{"formula": "CaScCu2Pb2", "sg": "P-3m1", "case": "+0.5% biaxial strain in the (0001) plane", "xc": "SevenNet-0 (machine-learned potential)", "remark": "without LO-TO splitting", "highest zone-center phonon frequency [cm⁻¹]": 164}
{"formula": "RuTaO4", "sg": "I41md", "xc": "SevenNet-l3i5 (machine-learned potential)", "remark": "without LO-TO splitting", "highest zone-center phonon frequency [cm⁻¹]": 780}